First-principles data

According to PET-OMat-S+D3(BJ) (machine-learned potential), Ba2AlNbO6 [Fm-3m, no. 225] (-1.2% [111] uniaxial strain) has a volume of 12.8 Å³ per atom.